DFT results

At the DFT-r2SCAN level, LiMg3(PO4)(P2O7) (Pnma, No. 62) shows a m_h* along a of 5.9 m_0, a m_h* along b of 10 m_0 and a hole eff. mass (c direction) of 15 m_0. At the r2SCAN+rVV10 level, CdSnSbAs (Cc) shows a Bader volume averaged over Cd sites of 24.9 Å³, a Bader volume averaged over Sn sites of 27.9 Å³, a Bader volume averaged over Sb sites of 39.2 Å³ and a Bader volume averaged over As sites of 32.2 Å³.